At the DFT (r2SCAN) level, Ba3Ge2Si2 [C2/m] shows a reflectance at a wavelength of 450 nm of 33 %, a reflectance at a wavelength of 550 nm of 36 %, a reflectance at a wavelength of 633 nm of 38 % and a reflectance at a wavelength of 650 nm of 39 %.
At the DFT (r2SCAN) level, ordered NbW0.5Mo0.5 [F-43m] shows a reflectance at a wavelength of 450 nm of 58 %, a reflectance at a wavelength of 550 nm of 58 %, a reflectance at a wavelength of 633 nm of 59 % and a reflectance at a wavelength of 650 nm of 60 %.
According to DFT (r2SCAN), VMnCo4Si2 [R-3m] has a reflectance at a wavelength of 450 nm of 57 %, a reflectance at a wavelength of 550 nm of 47 %, a reflectance at a wavelength of 633 nm of 44 % and a reflectance at a wavelength of 650 nm of 45 %.
At the DFT (r2SCAN) level, Mg3RuPd2Sn3 [P-62m] shows a reflectance at a wavelength of 450 nm of 46 %, a reflectance at a wavelength of 550 nm of 46 %, a reflectance at a wavelength of 633 nm of 51 % and a reflectance at a wavelength of 650 nm of 54 %.
At the DFT (r2SCAN) level, HfNi5As [P4/mmm] shows a reflectance at a wavelength of 450 nm of 55 %, a reflectance at a wavelength of 550 nm of 60 %, a reflectance at a wavelength of 633 nm of 59 % and a reflectance at a wavelength of 650 nm of 58 %.
According to DFT (r2SCAN), AgAuZn2 [P4/mmm] has a reflectance at a wavelength of 450 nm of 72 %, a reflectance at a wavelength of 550 nm of 70 %, a reflectance at a wavelength of 633 nm of 74 % and a reflectance at a wavelength of 650 nm of 75 %.
According to DFT (r2SCAN), Ni2ZnAl [Fm-3m] has a reflectance at a wavelength of 450 nm of 36 %, a reflectance at a wavelength of 550 nm of 50 %, a reflectance at a wavelength of 633 nm of 57 % and a reflectance at a wavelength of 650 nm of 58 %.
At the DFT (r2SCAN) level, Ba2AgAu4Sn3 [P-4m2] shows a reflectance at a wavelength of 450 nm of 51 %, a reflectance at a wavelength of 550 nm of 62 %, a reflectance at a wavelength of 633 nm of 57 % and a reflectance at a wavelength of 650 nm of 56 %.
According to DFT (r2SCAN), Sr2Pt3AuZn4 [P-4m2] has a reflectance at a wavelength of 450 nm of 51 %, a reflectance at a wavelength of 550 nm of 65 %, a reflectance at a wavelength of 633 nm of 66 % and a reflectance at a wavelength of 650 nm of 66 %.
According to r²SCAN+rVV10, TaNiTe5 [Cmcm] has a reflectance at a wavelength of 450 nm of 39 %, a reflectance at a wavelength of 550 nm of 44 %, a reflectance at a wavelength of 633 nm of 48 % and a reflectance at a wavelength of 650 nm of 48 %.
At the DFT (r2SCAN) level, NiCu2Au [Pmmm] shows a reflectance at a wavelength of 450 nm of 58 %, a reflectance at a wavelength of 550 nm of 64 %, a reflectance at a wavelength of 633 nm of 67 % and a reflectance at a wavelength of 650 nm of 67 %.
At the DFT (r2SCAN) level, ScGa7 [Fm-3m] shows a reflectance at a wavelength of 450 nm of 80 %, a reflectance at a wavelength of 550 nm of 80 %, a reflectance at a wavelength of 633 nm of 83 % and a reflectance at a wavelength of 650 nm of 84 %.
According to DFT (r2SCAN), V3Zn3C [Fd-3m] has a reflectance at a wavelength of 450 nm of 52 %, a reflectance at a wavelength of 550 nm of 47 %, a reflectance at a wavelength of 633 nm of 51 % and a reflectance at a wavelength of 650 nm of 52 %.
At the DFT (r2SCAN) level, BaIrZnAl2 [P4/mmm] shows a reflectance at a wavelength of 450 nm of 46 %, a reflectance at a wavelength of 550 nm of 44 %, a reflectance at a wavelength of 633 nm of 41 % and a reflectance at a wavelength of 650 nm of 40 %.
According to DFT (r2SCAN), Zr3PN6 [Cmc2_1] has a reflectance at a wavelength of 450 nm of 22 %, a reflectance at a wavelength of 550 nm of 20 %, a reflectance at a wavelength of 633 nm of 20 % and a reflectance at a wavelength of 650 nm of 20 %.
At the DFT (r2SCAN) level, SrPt3Si2 [P6_3/mmc] shows a reflectance at a wavelength of 450 nm of 40 %, a reflectance at a wavelength of 550 nm of 60 %, a reflectance at a wavelength of 633 nm of 60 % and a reflectance at a wavelength of 650 nm of 63 %.